Computed values

1. free-standing 2H-WSe2 monolayer with an Fe interstitial inside the layer: rev-vdW-DF2 (remark: the same atoms are lower as another defect; not checked against measurements) binding energy of the free neutral atom to the sheet (positive if bound) 1.48 eV
2. free-standing 2H-MoS2 monolayer with an S interstitial inside the layer: r²SCAN+rVV10 (remark: the same atoms are lower as another defect; not checked against measurements) binding energy of the free neutral atom to the sheet (positive if bound) -3.27 eV
3. an adatom of N on free-standing monolayer 2H-WS2: HSE06 (remark: the same atoms are lower as another defect; not checked against measurements) binding energy of the free neutral atom to the sheet (positive if bound) 0.66 eV
4. K_ad on free-standing ML 2H-MoTe2: HSE06 (remark: depends on the cell's size; not checked against measurements) binding energy of the free neutral atom to the sheet (positive if bound) 1.40 eV